{"compound": "AsNbO5", "space_group": "#129", "system": "Mo_As center, site fraction 1/4", "method": "r²SCAN", "net spin magnetic moment per cell [μB]": 1, "max. atomic spin moment ms [μB]": 0.522}